Simulation summary

[r²SCAN-D4//ωB97X-D3(BJ)] the gas-phase dissociation GaMe(NHtBu) → Ga(NHtBu) + CH3 (remark: not checked against measurements): BDE(0 K) = 1.12 eV
[transition-state theory on rev-vdW-DF2//r²SCAN+rVV10] Ru (0001), bare, reaction Ru(EtCp)2 → C14H17Ru* + H* (by C-H scission; Ru(EtCp)2 = bis(ethylcyclopentadienyl)ruthenium) at a full inhibitor layer of butanethiol (bound by BuSH → C4H9S* + ½ H2; 5.7 per nm²), 1.57 nm² supercell, gas pressure 10 Pa (remark: not checked against measurements; a structure isn't fully relaxed; from a constrained structure, not a true saddle; with estimated vibrations): kB T² d ln k/dT for the reaction from the adsorbed state at 250 °C = 5.09 eV, log10[k(250 °C)/s⁻¹] for the adsorbed precursor state reacting = -36.2, log10 of the reactive uptake coefficient at 250 °C = -50.8
[r2SCAN] monoclinic ZrO2(010) between TiN(001) electrodes with 5.5 more O per nm², added O atom (bonded to 5 Ti at 2.05 to 2.24 Å; 2.4 Å into the electrode from the electrode's outer plane) at interstitial O (2.4 Å into the electrode from the electrode's outer plane) in a stack (remark: one small model of the interface; includes a wider rearrangement of the stack; atoms move off their sites): ground-state Bader charge of O = -1.39 e
[scalar-relativistic r²SCAN] neutral Ni atom interacting with a neutral Ru atom in vacuum, unrestricted formalism, lowest electronic state obtained: Nα − Nβ at R = 0.7 Å = 2, Nα − Nβ at R = 0.8 Å = 2, Nα − Nβ at R = 0.9 Å = 2, Nα − Nβ at R = 1.2 Å = 2, Nα − Nβ at R = 1.3 Å = 2, Nα − Nβ at R = 1.4 Å = 2
[LAK on r²SCAN geometries] glassy InGaZnO4, O atom (bonded to 3 In and 1 Zn; 2.54 Å from the defect) at an O vacancy holding two H (charge +2; as one H on metal and a hydroxyl; the missing O was bonded to 2 In, 1 Ga and 1 Zn; nearest metals Ga at 2.0 Å, In at 2.2 Å, Zn at 2.5 Å, In at 2.5 Å and Zn at 3.2 Å) (remark: such values missed their lab check; a learned potential made the glass): electric quadrupole coupling constant C_Q of the O-17 nucleus = -1.94 MHz
[optB88-vdW//rev-vdW-DF2] RuAl (Pm-3m), (211) surface (remark: not checked against measurements): workfunction = 4.76 eV
[r²SCAN+rVV10] wz-AlN:Ca,Zr with 8.33% Ca and 8.33% Zr as percentages of all cation sites, unstressed, one Al40Ca4Zr4N48 SQS, uniform polarity inversion across the flat-layer hexagonal state (remark: this method missed its lab check; real films switch at far lower fields): ideal coercive field from the steepest point of the switching energy profile, forward = 24.2 MV/cm, intrinsic coercive field from the maximum slope of the switching path, backward = 22.4 MV/cm
[ωB97M-V//ωB97X-D3(BJ)] gaseous Ir(O2CH), name: (formato)iridium (remark: a ground state's spin is unsure): contribution of iridium 5d atomic orbitals to the molecular orbital that loses an electron on vertical ionization = 76 %, contribution of iridium 6s atomic orbitals to the molecular orbital that loses an electron on vertical ionization = 21 %, root-mean-square (RMS) radius of the orbital from which the electron is removed in vertical ionization = 1.3 Å
[PBE0-D3(BJ)//ωB97X-D3(BJ)] gaseous PtMe3(OH), name: hydroxotrimethylplatinum (remark: not checked against measurements): VIE = 8.60 eV, adiabatic ionization energy (rearranged cation) = 7.66 eV, VEA = 0.37 eV, adiabatic EA (anion relaxes to weakly associated fragments) = 1.70 eV, VDE (fragmented anion, loosely held together) = 2.66 eV
[r2SCAN] zinc-blende SiGe (F-43m), P on Ge's site next to a vacancy of Si, an ordered alloy, in its lowest form at each charge (remark: the spin is unsure; not checked against measurements): P_min (q = -1, EF at VBM), lowest principal value of the elastic dipole tensor Pij (P > 0 for expansion) = -12.9 eV, middle eigenvalue of the elastic dipole tensor, charge state -1, EF at the valence band maximum (positive for lattice expansion) = -12.9 eV, elastic dipole tensor, max. principal value (q = -1, EF at VBM, > 0 for expansion) = -1.2 eV
[PBEsol] Si substituting for Co at the Σ3 (112)[1-10] symmetric tilt grain boundary in fluorite CoSi2, 0.96 solute atoms per nm² (remark: not checked against measurements): E_seg at the most stable site vs. the same site type in bulk CoSi2 (negative if bound) = -0.52 eV
[HISS] Cl_O in amorphous In-Ga oxide (In:Ga = 1:5), O site, originally CN = 3 with r(O–Ga) = 1.85, 1.86 Å and r(O–In) = 2.18 Å (remark: a learned potential made the glass; not checked against measurements; one site in one model; includes a lasting rearrangement of the glass): charge-state transition level (+/−) under the CBM = -0.30 eV
[r²SCAN on r²SCAN+rVV10 geometries] monoclinic HfO2(-111) hydroxylated to 2.3 bridged and 2.3 terminal OH groups/nm², surface Hf atom (bonded to 6 O; 2.1 Å below the adsorbate-free surface's top heavy atom) beside the adsorbed product of the step O-H* + (O)2Hf(NMe2)2* → (O)3Hf(NMe2)* + HNMe2 (earlier: Hf(NMe2)4 binds at O-H and loses NMe2 as HNMe2, then the grafted group loses NMe2 as HNMe2 to another O-H), coverage 0.76 × 10¹⁴ cm⁻² (remark: the product may have lower forms): ground-state Bader charge of Hf = 2.59 e, Bader charge of Hf with the core hole (hole charge included) = 2.73 e
[PBE0-D3(BJ)//ωB97X-D3(BJ)] gas-phase dissociative ionization e⁻ + Ru(OMe)2 → Ru(OMe)⁺ + OCH3 + 2 e⁻ (remark: not checked against measurements): thermodynamic threshold energy at 0 K = 10.60 eV
[r²SCAN ΔSCF] a-HfO2/a-SiO2 between TiN(001) electrodes with 1.7 extra O atoms per nm², N atom (bonded to 5 Ti at 2.03 to 2.13 Å; 3.5 Å from the defect's centre; in the electrode's outer plane against the amorphous HfO2) at Si on Hf's site (3.4 Å into the amorphous HfO2 from the electrode's outer plane) in a stack (remark: atoms' shifts narrowly missed their lab check; one small model of the interface; includes a wider rearrangement of the stack): XPS binding-energy shift of N 1s from the same atom's defect-free value = -0.25 eV
[r²SCAN+rVV10] acetylacetone (enol) adsorbed on hydroxylated wurtzite ZnO(0001), with 5.6 bridging OH per nm², undissociated, 0.92 molecules/nm² (remark: the slab has an unscreened polarization field; at best metastable, as a reacted form is lower in r2SCAN+rVV10; a bond of the surface opens): shortest C-Zn bond length between adsorbate and surface = 2.12 Å, shortest O-Zn bond length between adsorbate and surface = 2.08 Å, shortest C-O bond length between adsorbate and surface = 1.36 Å, d_min(H···O) for O-H···O hydrogen bonds donated by the surface = 1.98 Å, largest change in C-O bond length on adsorption = 0.180 Å, largest change in C–C bond distance upon adsorption = 0.161 Å